Q: What does DFT-r2SCAN give for Al2SiTe in I-42d, #122?
A: The bulk modulus B is 58 GPa.